Computed values

| Crystal | Symmetry | Method | Result |
|---|---|---|---|
| Ru2HfIn | P4/mmm, no. 123 | r2SCAN | abs. cross section per particle volume (small sphere in water, 400–700 nm) 9.5 μm²/μm³; abs. cross section per particle volume (small sphere in water, 700–1350 nm) 7.3 μm²/μm³ |
| VRh2Zn | Pmmm, no. 47 | r2SCAN | bulk modulus B_0 216 GPa |
| Pb4HgBr8 | C2/m, no. 12 | r2SCAN+rVV10 | electron DOS effective mass 1.0 m0; effective density of states in the conduction band at 300 K 2.6e+19 cm^-3; CB1–CB2 separation 0.34 eV; hole effective mass m_p* 4.3 m0; density-of-states mass m_d* for holes 7.0 m0; effective density of states at the valence band edge at 300 K 4.7e+20 cm^-3 |
| Au3InSn2 | I4/mmm | r2SCAN | 5s orbital population per Sn atom (occupied states) 1.7; centroid of the occupied Sn 5s PDOS (E_F = 0) -7.01 eV; 5p orbital population per Sn atom (occupied states) 2.5; centroid of the occupied Sn 5p PDOS (E_F = 0) -3.49 eV |
| LiTeF5 | Cc, no. 9 | r2SCAN | VB1–VB2 splitting 0.04 eV |
| BaBiO2I | Cmcm, no. 63 | r2SCAN | VB1–VB2 splitting 0.39 eV |
| Cr2O5 | Pmmn, no. 59 | r2SCAN+U+rVV10 | mean Cr Bader volume 7.0 Å³; mean O Bader volume 14.4 Å³ |
| FeInAlF6 | C2, no. 5 | r2SCAN+U | iron electric field gradient (V_zz) 17.7 ×10²¹ V/m²; electric field gradient asymmetry η at the iron nucleus 0.64; indium electric field gradient (V_zz) -2.63 ×10²¹ V/m²; electric field gradient asymmetry η at the indium nucleus 0.17; In quadrupolar coupling magnitude 49.2 MHz; max. NQR freq. (In) 8.17 MHz |